DFT results

InGaZnO4 (amorphous, low density, 5.53 g/cm³), In atom (neighbours O at 2.07, 2.09, 2.16, 2.17 and 2.21 Å; nearest metal Ga at 3.00 Å; 5.84 Å from the defect) at an O vacancy holding one H (charge 0; as H on metal; the missing O was bonded to 1 In, 1 Ga and 1 Zn; nearest metals Ga at 1.7 Å, Zn at 2.2 Å, In at 2.6 Å, Zn at 3.1 Å and Zn at 3.5 Å); r2SCAN meta-GGA (remark: not checked against measurements; a learned potential made the glass; this method's Ga and In couplings were 30 to 70% too small in two measured radicals; the isotropic part lacks core polarization; this form is never the stable one in HSE06); a_iso(¹¹⁵In): 187 MHz; smallest-magnitude principal value of the ¹¹⁵In hyperfine tensor: 183 MHz; middle eigenvalue of the In-115 hyperfine matrix (ordered by magnitude): 183 MHz; largest-magnitude eigenvalue of the In-115 hyperfine matrix: 195 MHz